Task: estimate the r2SCAN result for monoclinic V2O3(OH) (space group Pm).
Answer: theoretical E_gap 0.0 eV

Task: estimate the r2SCAN+rVV10 result for hexagonal TaBr3 (space group P-62m).
Answer: average volume per atom 29 Å^3/atom

Q: What does r2SCAN give for rhombohedral AcTiO3 (space group R-3c)?
A: The average volume per atom is 13 Å^3/atom.

Q: What does r2SCAN+rVV10 give for Cs2LiRuI6 (space group P-3m1)?
A: The crystal density is 5.00 g/cm³, the energy above the convex hull of competing phases is 2 meV atom⁻¹ and the energy of cohesion is 2.91 eV per atom.

Q: What does r2SCAN+rVV10 give for monoclinic Ba2CuTeO6 (space group C2/m)?
A: The maximum on-site magnetic moment is 0.65 μ_B, the saturation magnetisation μ_0M_s is 0.00 T and the FM stabilisation energy against the most favourable competing order is -9 meV per magnetic atom.

Task: estimate the rev-vdW-DF2 result for As2Te3 (space group Cc).
Answer: E_f 0.1 eV per atom
Experiment gives As2Te3 (monoclinic, C2/m) a formation enthalpy of -37.7 kJ/mol, or -0.0781 eV/atom (298.15 K).

Q: What does r2SCAN give for Ru2Rh4Pt3B (space group C2/m)?
A: The E_f is 0.0 eV per atom.

Task: estimate the r2SCAN result for tetragonal YbBrF (space group P4/nmm).
Answer: average volume per atom 20 Å^3/atom